Si13Sn (space group R3m) was studied in r2SCAN, where its volume equals 21.1 Å³/atom. Within OFR2, GaScZr (space group I4mm) is found to have a volume of 20.1 Å³/atom.